baddeleyite-type HfO2, carbon incorporated on the oxygen sublattice complexed with a vacant oxygen site, charge +1, spin 1/2, on the O site with 4 Hf at a mean 2.20 Å and the O site with 3 Hf at a mean 2.08 Å, about C1 symmetry, nucleus: Hf with 5 O at 2.04 to 2.17 Å and 1 C at 2.16 Å, 2.16 Å from the atom with the most spin / r2SCAN on HSE06 geometries (remark: this charge is never the stable one; the isotropic part lacks core polarization) / isotropic ¹⁷⁷Hf hyperfine coupling a 13.9 MHz / axial ¹⁷⁷Hf hyperfine coupling b (A∥ = a + 2b) 4.08 MHz
HfZrO4 [Pc], vacant hafnium site, polar orthorhombic phase, Hf and Zr in alternate (001) planes, charge -3, spin 1/2, about C1 symmetry, nucleus: Hf with 7 O at 2.02 to 2.24 Å, 2.11 Å from the atom with the most spin / DD-PBE0 on HSE06 geometries (remark: this charge is never the stable one; the isotropic part lacks core polarization) / isotropic ¹⁷⁷Hf hyperfine coupling a -20.4 MHz / axial ¹⁷⁷Hf hyperfine coupling b (A∥ = a + 2b) 1.08 MHz